Q: What does DFT (PBE) give for Ti2Hf (No. 12) (+2.4% uniaxial deformation along [001])?
A: The lattice constant a is 10.87 Å, the lattice constant b is 3.040 Å, the lattice constant c is 7.239 Å, the density is 7.858 g/cm³, the mean distance to the nearest neighbour is 2.911 Å and the shortest distance from Hf to its first shell of neighbours is 2.929 Å.

Task: estimate the DFT (r2SCAN) result for Hf3Nb3C4 (P3m1).
Answer: volume 14 Å³ per atom